{"compound": "ScAuO2", "space_group": "R-3m", "system": "+3% biaxial strain in the (0001) plane", "method": "DFT (PBEsol)", "calculated minimum direct band gap [eV]": 1.934}
{"compound": "IrPt₃Rh₄", "space_group": "R3̄m, no. 166", "system": "under 4.5 GPa", "method": "PET-OMat-S (machine-learned potential)", "remark": "without LO-TO splitting", "top zone-centre optical mode [cm-1]": 231}
{"compound": "W₃NbGeSi₇", "space_group": "P4mm, no. 99", "method": "HSE06 hybrid DFT", "calculated band gap [eV]": 0.0}
{"compound": "Sn₆SiO₈", "space_group": "F4̄3m, no. 216", "method": "HISS", "bulk modulus [GPa]": 46}
{"compound": "LaC", "space_group": "I4/mmm", "method": "DFT (PBEsol)", "DOS within ~0.4 eV of EF [states/eV per atom]": 0.596}
{"compound": "CaAgSeCl", "space_group": "R-3m", "method": "SevenNet-0+D3(BJ) (machine-learned potential)", "formation energy from the elements [eV per atom]": -1.5}
{"compound": "Ti6AuAs2", "space_group": "P-62m", "method": "r2SCAN meta-GGA", "mass per unit volume [g cm⁻³]": 7.068, "average nearest-neighbor distance [Å]": 2.632, "lattice parameter a [Å]": 7.027, "cell parameter along the c axis [Å]": 3.483, "average Au-site bond length (6 nearest neighbors) [Å]": 2.565}
{"compound": "lithium iodide", "space_group": "P3̄m1, no. 164", "system": "uniaxially strained by +0.5% along [11̄00]", "measured": "unstrained LiI (Fm-3m): band gap = 5.9 eV", "method": "r2SCAN meta-GGA", "calculated minimum direct band gap [eV]": 4.892}
{"compound": "In2Pd3Zn", "space_group": "P4/mmm", "method": "SevenNet-0 (machine-learned potential)", "elastic stiffness coefficient c44 [GPa]": 31.66, "VRH Poisson's ratio": 0.436}
{"compound": "Sn2TiSe4Te2", "space_group": "C2/m", "system": "at 1.5 GPa", "method": "PBEsol+DMFT", "long-time d-shell moment in the paramagnet (maximum over sites) [Bohr magnetons]": 0.057, "highest instantaneous on-site magnetic moment of the d electrons [Bohr magnetons]": 1.473, "quasiparticle mass enhancement": 1.036}
{"compound": "CuIn", "space_group": "P6₃/mmc, no. 194", "system": "uniaxially strained by +1.5% along [11̄00]", "method": "DFT-LDA", "mean atomic volume [Å³ per atom]": 18}
{"compound": "magnesium germanium arsenide", "space_group": "Pna2₁, no. 33", "method": "HSE06 hybrid DFT", "remark": "without LO-TO splitting", "top zone-centre optical mode [cm-1]": 298}
{"compound": "SrGeBr", "space_group": "R3̄m, no. 166", "method": "PET-MAD-S 1.6 (machine-learned potential)", "remark": "without LO-TO splitting", "top zone-centre optical mode [cm-1]": 219}
{"compound": "Ir2P2TeS", "space_group": "P21", "method": "PET-OMat-S (machine-learned potential)", "transverse sound velocity vt of the polycrystalline aggregate [km/s]": 3.262, "θD from elastic constants [K]": 417.1}
{"compound": "CaSnP₂", "space_group": "I4̄2d, no. 122", "method": "r2SCAN meta-GGA", "static εr": 15}
{"compound": "MnFeCo2Ni8", "space_group": "Fmm2", "method": "DFT (PBEsol)", "ΔE_mix vs. Pmm2 FeCoNi₄ and Pmm2 MnCoNi₄ [meV/atom]": -0.493, "VRH Poisson's ratio": 0.283, "longitudinal sound speed in the polycrystalline material [km/s]": 6.230, "transverse sound velocity vt of the polycrystalline aggregate [km/s]": 3.426, "θD from elastic constants [K]": 517.9}